We ran LDA on InGa2AlAs4 (Cm) (remark: doubtful: it includes the strain energy of another functional's geometry) and found that its formation energy is -0.30 eV/atom. When VTiSi2 (Pmmm) is calculated with GGA-PBEsol, the formation energy is -0.49 eV/atom. We ran GGA-PBE on RuCoPdSi6 (I4mm) (remark: doubtful: it includes the strain energy of another functional's geometry) and found that its formation energy is -0.32 eV/atom. When Zn2PbBi (Pm) is calculated with LDA (remark: doubtful: it includes the strain energy of another functional's geometry), the formation energy is 0.17 eV/atom.